crystal, case, theory, remark, result
"bare CoSi2(111), ending in a Si-Co-Si trilayer", "ordered monolayer of the amine C8H19N (R-NH2 → RNH2*, R = octyl), 4.1 molecules per nm², 2 per cell", rev-vdW-DF2, not checked against measurements; not every molecule is bonded to the surface, reaction energy per molecule relative to the uncoated surface and gas-phase molecules (negative = favorable) -1.34 eV; energy change per unit area on reaction of the gas with the uncoated surface (negative if energy is released) -5.5 eV/nm²
the reaction Si3H8* + F* → SiH3SiH2SiH2* + HF* on Si-terminated ZrSi2(021) (axes c < a < b), -, rev-vdW-DF2, "not checked against measurements; an adsorbed state has a lower form, perhaps behind a barrier; a pose with a barely broken bond is lower", "energy change of the surface reaction, each species adsorbed on its own 0.18 eV"